Calculated properties

Compound; Space group; System; Theory; Remark; Result
ZrTaNbRu3; P4mm; -; PBEsol+DMFT; -; "largest screened d-shell local moment in the paramagnetic phase 0.152 Bohr magnetons; max. d-shell μ_inst 1.722 Bohr magnetons; m*/m_band 1.131"
BaPbS2; Pm; -; r²SCAN; -; calculated E_g 1.55 eV
PtHgF6; R-3; -; PBEsol; -; cell volume per atom 14.2 Å3/atom
TiNbVBi; I4/mmm; -1% biaxial strain in the (100) plane; r²SCAN; without LO-TO splitting; highest phonon wavenumber at q = 0 (without LO–TO splitting) 262 cm^-1
VRh2Pt; P4/mmm; -; HSE06; doubtful: it includes the strain energy of another functional's geometry; formation energy per atom -0.52 eV per atom
Pt2SOTe2; Cm; -; rVV10; -; cell volume per atom 19.7 Å3/atom
sodium hydroselenide; Ama2; -; PBEsol; doubtful; hole effective mass m_h* harmonically averaged over directions 1.403 m0
ordered InP0.8As0.2; I-4; -; GFN1-xTB (tight binding); without LO-TO splitting; highest phonon wavenumber at q = 0 (without LO–TO splitting) 348 cm^-1
Cu2MgSiS2Te2; Fmm2; -; MACE-MPA-0 (machine-learned potential); -; K_0 50 GPa
Y4NO3; Pm-3m; -; AM05; -; formation energy per atom -2.77 eV per atom
ScRuPtSn; I-4m2; -; r²SCAN; -; "unit-cell edge length a 4.317 Å; lattice constant c 7.192 Å; crystal density 11.39 g cm⁻³; average nearest-neighbour interatomic distance 2.809 Å"
CaFe2I6; C2/m; on the lattice of PbFe2I6; r²SCAN; -; maximum spin magnetic moment on a single atom 3.587 Bohr magnetons